Computed values

Formula & Case & Theory & Remark & Result \\
\hline
breaking of the Si-O bond in a cluster model of SiO$_{2}$, SiF$_{3}$-OSi(OH)$_{3}$, on reaction with HF$_{2}$⁻ in the aqueous phase & 1 extra explicit H2O, 1 M etchant, associative mechanism & ωB97M-V/SMD//B3LYP-D4 & this method missed its lab check; with so few waters the separated reactants lie too high, so the etchant seems too reactive & ΔG$_{RC}$ relative to isolated reactants (T = 25 °C) 2.6 kJ/mol; ΔG$_{TS1}$ relative to the sum of the isolated reactants (Si–F bond making, T = 25 °C) 4.8 kJ/mol; Gibbs free energy at 25 °C of adduct intermediate Int1 referenced to the infinitely separated reactants -31.3 kJ/mol; ΔG‡ of TS2 (Si–F bond making with H transfer, 25 °C) measured from the separated reactants -3.6 kJ/mol; G$_{rel}$ of intermediate 2 (adduct, 25 °C, reference: reactants at infinite separation) -14.3 kJ/mol; Gibbs energy ΔG of transition state 3 (hydrogen transfer step) with respect to infinitely separated reactants at 25 °C 1.1 kJ/mol \\
aqueous Ge(OH)$_{3}$-OGe(OH)$_{3}$ + HF reaction (Ge–O cleavage, GeO$_{2}$ cluster model) & associative pathway, 4 additional explicit waters, etchant concentration 1 mol/L & ωB97M-V/C-PCM//B3LYP-D4 & this method missed its lab check & ΔG$_{RC}$ relative to isolated reactants (T = 25 °C) 22.9 kJ/mol; ΔG$_{TS1}$ relative to the sum of the isolated reactants (Ge–F bond making, T = 25 °C) 31.4 kJ/mol; free energy of the adduct intermediate relative to the isolated reactants at 25 °C 9.5 kJ/mol; free energy of the second transition state (Ge–O bond breaking and hydrogen transfer) with respect to the isolated reactants at 25 °C 51.0 kJ/mol; relative free energy of the product complex (PC) at 25 °C, with the sum of the isolated reactants set to zero 9.9 kJ/mol \\
aqueous-phase reaction SiH$_{3}$-SiH$_{3}$ + OH⁻ (Si–Si cleavage, Si cluster model) & associative pathway, 6 additional explicit waters, etchant concentration 1 mol/L & DLPNO-CCSD(T)/CBS//B3LYP-D4 plus ωB97M-V/SMD solvation & this method missed its lab check & ΔG$_{RC}$ relative to isolated reactants (T = 25 °C) 27.9 kJ/mol; ΔG at 25 °C from the separated reactants to the first transition state (Si–O bond formation with hydrogen transfer) 53.6 kJ/mol; Gibbs free energy at 25 °C of adduct intermediate Int1 referenced to the infinitely separated reactants 45.8 kJ/mol; ΔG(TS2, Si–Si cleavage) vs. separated reactants at 25 °C 49.5 kJ/mol; ΔG of the second intermediate vs. separated reactants (bond broken, new group bound to the center, 25 °C) 31.6 kJ/mol; Gibbs energy ΔG of transition state 3 (hydrogen transfer step) with respect to infinitely separated reactants at 25 °C 33.4 kJ/mol \\
aqueous oxidation of the Si-H bond of Si(OSiH3)2(SiH3)-H (a cluster model of silicon's native oxide) by peracetic acid with HF & +3 explicit H2O, [preassociated etchant] = 1 M, stepwise oxidation & r2SCAN-D4/SMD//B3LYP-D4 & this method missed its lab check & ΔG$_{RC}$ relative to isolated reactants (T = 25 °C) 30.0 kJ/mol; ΔG at 25 °C from the separated reactants to the first transition state (Si–O bond formation with hydrogen transfer) 57.9 kJ/mol; free energy of the adduct intermediate relative to the isolated reactants at 25 °C 54.6 kJ/mol; second-transition-state Gibbs free energy relative to the reactant asymptote, H-O forms, Si-H breaks, O-O breaks and 2 H transfers, 25 °C 56.8 kJ/mol; relative free energy of the product complex (PC) at 25 °C, with the sum of the isolated reactants set to zero -432.1 kJ/mol \\
Ge(OH)$_{3}$-OGe(OH)$_{3}$ + H2C2O4 Ge-O bond-cleavage step in water, on a cluster model of GeO$_{2}$ & associative pathway, 3 additional explicit waters, etchant concentration 1 mol/L & r2SCAN-D4/SMD//B3LYP-D4 & this method missed its lab check & ΔG$_{RC}$ relative to isolated reactants (T = 25 °C) 11.1 kJ/mol; ΔG$_{TS1}$ relative to the sum of the isolated reactants (Ge–O bond making, T = 25 °C) 43.1 kJ/mol; Gibbs free energy at 25 °C of adduct intermediate Int1 referenced to the infinitely separated reactants 22.7 kJ/mol; G$_{rel}$ of intermediate 2 (adduct, 25 °C, reference: reactants at infinite separation) 12.3 kJ/mol; relative Gibbs energy of TS3 at 25 °C (Ge-O bond formation and H transfer, separated reactants = 0) 29.8 kJ/mol; relative Gibbs energy of intermediate 3 (adduct, 25 °C, separated reactants = 0) -10.4 kJ/mol \\
hydrolysis of the Si–N bond in the silicon nitride cluster model Si(NH$_{2}$)$_{3}$-NH$_{2}$ by water in aqueous solution & associative mechanism, in pure water, 4 extra water molecules treated explicitly & PBE0-D3(BJ)/SMD//B3LYP-D4 & this method missed its lab check & ΔG$_{RC}$ relative to isolated reactants (T = 25 °C) 2.8 kJ/mol; ΔG$_{TS1}$ relative to the sum of the isolated reactants (Si–O bond making, T = 25 °C) 70.4 kJ/mol; Gibbs free energy at 25 °C of adduct intermediate Int1 referenced to the infinitely separated reactants -12.9 kJ/mol; G$_{rel}$ of intermediate 2 (adduct, 25 °C, reference: reactants at infinite separation) -10.2 kJ/mol; free energy of the second transition state (Si–N bond breaking) relative to the isolated reactants at 25 °C -8.2 kJ/mol; relative free energy of the product complex (PC) at 25 °C, with the sum of the isolated reactants set to zero -73.0 kJ/mol \\
wet-etch acid hydrolysis of the Si-O bond of Si(CH$_{2}$CH$_{2}$CF$_{3}$)(OH)$_{2}$-OSiH$_{3}$ by H$_{3}$O⁺ in water (cluster model of a low-κ film or silane monolayer) & associative pathway, 3 additional explicit waters, etchant concentration 1 mol/L & ωB97M-V/SMD//B3LYP-D4 & this method missed its lab check; probably too high, as the hydronium must stay beside the bond & ΔG$_{RC}$ relative to isolated reactants (T = 25 °C) 41.8 kJ/mol; free energy of activation from the separated reactants to the first transition state at 25 °C (Si–O bond formation with 2 hydrogen transfers) 93.5 kJ/mol; free energy of the adduct intermediate relative to the isolated reactants at 25 °C 81.2 kJ/mol; free energy of the second transition state (Si–O bond breaking and hydrogen transfer) with respect to the isolated reactants at 25 °C 97.2 kJ/mol; relative free energy of the product complex (PC) at 25 °C, with the sum of the isolated reactants set to zero 54.7 kJ/mol \\
acid hydrolysis of the Si-C bond of SiF$_{3}$-CH$_{2}$Cl by H$_{3}$O⁺ in water (cluster model of an as-deposited or plasma-treated low-k film) & associative pathway, 3 additional explicit waters, etchant concentration 1 mol/L & ωB97M-V/SMD//B3LYP-D4 & this method missed its lab check; probably too high, as the hydronium must stay beside the bond & ΔG$_{RC}$ relative to isolated reactants (T = 25 °C) 36.7 kJ/mol; ΔG at 25 °C from the separated reactants to the first transition state (Si–O bond formation with hydrogen transfer) 83.2 kJ/mol; free energy of the adduct intermediate relative to the isolated reactants at 25 °C 64.8 kJ/mol; free energy of the second transition state with respect to the isolated reactants, Si–O bond making, Si–C bond breaking and H transfer, 25 °C 179.8 kJ/mol; relative free energy of the product complex (PC) at 25 °C, with the sum of the isolated reactants set to zero -52.6 kJ/mol \\